According to PBEsol, MnFePtNi (Pmmm) (remark: not the ground state) has a unit cell dimension a of 3.620 Å, a cell length b of 3.624 Å, a unit-cell parameter c of 3.676 Å, a D_calc of 12.55 g/cm3, an average nearest-neighbor distance of 2.561 Å and a shortest Pt–neighbor distance in the first coordination shell of 2.561 Å.